First-principles data

Compound; Symmetry; Theory; Formation energy from the elements [eV/atom]
Hf2CSe MAX phase; -; r2SCAN meta-GGA; -1.31
Cd3BeS4; I-42m; HSE06+D3; -0.83
CrZr3P8O28; P1; r2SCAN meta-GGA; -2.68
SnCaF6; R-3; r²SCAN+rVV10; -3.36
MgSc2O4; Fd-3m; r2SCAN meta-GGA; -3.57
BeZnGe2Sb4; I-42m; HSEsol; -0.01
half-Heusler PtHoSb; -; r2SCAN meta-GGA; -1.38
BiIn3Te; P21/m; r²SCAN+rVV10; -0.11